First-principles data

formula & case & theory & remark & initial-state O 1s binding-energy shift (relative to its element's mean in the defect-free film) [eV] & initial-state O 1s binding-energy shift (relative to the same atom without the defect) [eV] \\
\hline
a-InGaZnO$_4$ at a low density of 4.75 g/cm³ & O atom (bonded to 2 In and 1 Ga; 3.22 Å from the defect) at interstitial H (charge +1; as a hydroxyl; nearest metals Ga at 2.5 Å, Ga at 2.5 Å, Zn at 2.6 Å, In at 2.9 Å and In at 3.2 Å) & r2SCAN & not checked against measurements; a learned potential made the glass; the structure isn't a minimum in HSE06; without the cell's charged background, about 0.2 eV higher per unit of positive charge; with the core hole its sign may differ & 0.12 & 0.15 \\